r2SCAN+rVV10 with HSE06 band edges gives monolayer MoTe2 on ZrSiSe (remark: this method failed a lab check: a barrier's change between two contacts, against spectra) an electron barrier of 1.14 eV and a hole barrier of 0.231 eV.
r2SCAN+rVV10 predicts that trigonal HfTe2(0001)/cubic ZnS(110) has a shortest distance across of 3.44 Å and an interface dipole of -0.0631 eV.